First-principles data

Within rev-vdW-DF2, the band of the Si-O stretch of OH bonded to Si (the 2nd highest in wavenumber of 3 such; one mode per cell) at the reacting site after the step O-SiHCl2* + H2O → O-SiHCl(OH)* + HCl (earlier: SiHCl3 binds at O-H and loses Cl as HCl) on SiO2 (amorphous, surface OH: 4.1 nm⁻²) (in-plane cell area of 1.5 nm²) (remark: one small patch, and a learned potential made the glass; the product may have lower forms) is found to have a mean length of the stretching bonds of 1.623 Å.
Within rev-vdW-DF2, the band of the Sb-H stretch of SbH2 bonded to Si (the lower in wavenumber of 2 such; one mode per cell) at the reacting site after the step SbH3(g) → SbH2* + H* (at the two atoms of one dimer (bare Si and bare Si)) on clean Si(001)-2×1 (2.4 nm² cell) (remark: the product may have lower forms) is found to have a mean length of the stretching bonds of 1.751 Å.